Compound & Space group & Method & Remark & Result \\
\hline
Sr2SeF2 & I4/mmm, tetragonal & LDA & - & shear modulus (Hill average) 29.40 GPa; Young's modulus (Hill average) 76.08 GPa; elastic constant C11 127.6 GPa; elastic constant C12 23.37 GPa; elastic constant C13 35.59 GPa \\
ordered Ba0.25Sr0.75S & P4/mmm, tetragonal & SevenNet-l3i5 (machine-learned potential) & - & shear modulus (Hill average) 23.98 GPa; Young's modulus (Hill average) 61.18 GPa; elastic constant C11 75.34 GPa; elastic constant C12 38.57 GPa; elastic constant C13 21.95 GPa; elastic constant C33 92.93 GPa \\
CaLaIr2 intermetallic & Fm-3m, cubic & SevenNet-0 (machine-learned potential) & doubtful: the cell is unstable against strain in DFT & shear modulus (Hill average) 17.46 GPa; Young's modulus (Hill average) 49.35 GPa; elastic constant C11 108.0 GPa; elastic constant C12 88.46 GPa; elastic constant C44 25.78 GPa; Poisson's ratio (Hill average) 0.413 \\
Ta2Mo3C2N3 & P-6m2, hexagonal & MACE-MPA-0 (machine-learned potential) & - & shear modulus (Hill average) 130.1 GPa; Young's modulus (Hill average) 350.4 GPa; elastic constant C11 566.4 GPa; elastic constant C12 273.7 GPa; elastic constant C13 264.7 GPa; elastic constant C33 712.0 GPa \\
Ca2AgAu intermetallic & Amm2, orthorhombic & PET-OMAD-S (machine-learned potential) & - & shear modulus (Hill average) 20.74 GPa; Young's modulus (Hill average) 53.69 GPa; Poisson's ratio (Hill average) 0.294; longitudinal speed of sound in a polycrystal 3.333 km/s; transverse speed of sound in a polycrystal 1.800 km/s; elastic Debye temperature 204.7 K \\
Cr2SnGe3 & Amm2 & PET-OMat-S (machine-learned potential) & - & shear modulus (Hill average) 75.25 GPa; Young's modulus (Hill average) 191.5 GPa; highest zone-centre vibration of the computed cell 257.1 cm⁻¹; energy of mixing from CrSn2 and CrGe2 in the I4/mmm structure 50.32 meV/atom; Poisson's ratio (Hill average) 0.273; longitudinal speed of sound in a polycrystal 5.502 km/s \\
CdInPS & R3m, rhombohedral & GGA-PBEsol & - & shear modulus (Hill average) 25.00 GPa; Young's modulus (Hill average) 66.31 GPa; elastic constant C11 104.0 GPa; elastic constant C12 46.25 GPa; elastic constant C13 40.48 GPa \\
Cs2NaCdF6 & Fm-3m & GGA-PBEsol & - & shear modulus (Hill average) 17.97 GPa; Young's modulus (Hill average) 46.37 GPa; Poisson's ratio (Hill average) 0.290; longitudinal speed of sound in a polycrystal 3.541 km/s; transverse speed of sound in a polycrystal 1.924 km/s; elastic Debye temperature 245.6 K \\
CdTl4P4S & R3m & GGA-PBEsol & - & shear modulus (Hill average) 24.02 GPa; Young's modulus (Hill average) 62.93 GPa; elastic constant C11 94.99 GPa; elastic constant C12 39.85 GPa; elastic constant C13 32.08 GPa; elastic constant C33 98.94 GPa \\
nickel tantalum antimonide (Ni6TaSb) & Cmmm, orthorhombic & PET-OMat-S (machine-learned potential) & - & shear modulus (Hill average) 71.30 GPa; Young's modulus (Hill average) 190.1 GPa; Poisson's ratio (Hill average) 0.333; longitudinal speed of sound in a polycrystal 5.135 km/s; transverse speed of sound in a polycrystal 2.568 km/s; elastic Debye temperature 368.9 K \\
palladium arsenide (PdAs2) & C2/c, monoclinic & GGA-PBEsol & - & shear modulus (Hill average) 43.13 GPa; Young's modulus (Hill average) 111.5 GPa; Poisson's ratio (Hill average) 0.293; longitudinal speed of sound in a polycrystal 4.478 km/s; transverse speed of sound in a polycrystal 2.424 km/s \\
ordered ScSe0.5S0.5 & R3m, rhombohedral & PET-OMat-S (machine-learned potential) & - & shear modulus (Hill average) 53.65 GPa; Young's modulus (Hill average) 133.9 GPa; elastic constant C11 146.6 GPa; elastic constant C12 48.01 GPa; elastic constant C13 60.26 GPa; elastic constant C33 169.7 GPa \\
Na2YLiI5Br & P1, triclinic & GGA-PBEsol & - & shear modulus (Hill average) 5.96 GPa; Young's modulus (Hill average) 15.01 GPa; Poisson's ratio (Hill average) 0.260; longitudinal speed of sound in a polycrystal 2.153 km/s; transverse speed of sound in a polycrystal 1.226 km/s \\
ordered MgS0.8Se0.2 & C2/m, monoclinic & GGA-PBEsol & - & shear modulus (Hill average) 52.20 GPa; Young's modulus (Hill average) 127.0 GPa; Poisson's ratio (Hill average) 0.217; longitudinal speed of sound in a polycrystal 6.892 km/s; transverse speed of sound in a polycrystal 4.144 km/s \\
potassium aluminum sulfide (KAlS2) & C2, monoclinic & GGA-PBEsol & - & shear modulus (Hill average) 6.87 GPa; Young's modulus (Hill average) 18.15 GPa; Poisson's ratio (Hill average) 0.320; longitudinal speed of sound in a polycrystal 3.783 km/s; transverse speed of sound in a polycrystal 1.945 km/s; elastic Debye temperature 209.3 K \\
Mg2Hf5Zr3Zn2 intermetallic & Imm2, orthorhombic & PET-OMat-S (machine-learned potential) & - & shear modulus (Hill average) 32.58 GPa; Young's modulus (Hill average) 85.01 GPa; highest zone-centre vibration of the computed cell 219.0 cm⁻¹; energy of mixing from MgZr4Zn and MgHf4Zn in the P4/mmm structure 2.934 meV/atom; Poisson's ratio (Hill average) 0.305; longitudinal speed of sound in a polycrystal 3.668 km/s \\